First-principles data

Cu in Fm3̄m, cubic, decohesion at a (111) layer of ruthenium atoms substituting for copper, ruthenium sheet concentration 6.03/nm², equivalent to 1 in every 3 primitive planar cells, neutral supercell, split at an interlayer distance of 2.06 Å
functional: r2SCAN
remark: not checked against measurements
change in work of separation per Ru solute atom vs. the undoped crystal, without surface relaxation: 0.15 eV
ideal cleavage strength (rigid separation): 24.3 GPa
peak traction change Δσ_max/σ_max,0 relative to the pure crystal: 9.9 %